Calculated properties

Crystal & Symmetry & System & Functional & High-frequency dielectric constant ε∞ used in the AMSET calculation \\
\hline
Cs4CdGa12Sb6P4 & Cm & - & perturbation theory (r2SCAN) & 15.2 \\
molybdenum(VI) oxide & Pc, #7 & temperature: 900, bands: hse06, carriers: electrons, doping: 19 & perturbation theory (r2SCAN) & 5.4 \\
HgMg3Se4 & P-43m, #215 & - & perturbation theory (r2SCAN) & 5.3 \\
CuNaSb2 & Pna21, #33 & temperature: 900, bands: hse06, carriers: electrons, doping: 19 & perturbation theory (r2SCAN) & 17.8 \\